| Formula | Case | Method | Remark | Net spin on all the B atoms [electrons] | Net spin on all the H atoms [electrons] | Net spin on all the N atoms [electrons] | Net spin on all the Si atoms [electrons] |
|---|---|---|---|---|---|---|---|
| h-boron nitride | Si–H complex (Si_B–H_i), S = 1/2 center of roughly Cs symmetry in charge state +1, lattice constants from experiment | DD-PBE0 on HSE06 geometries | this charge is never the stable one | 0.08 | 0.02 | 0.32 | 0.58 |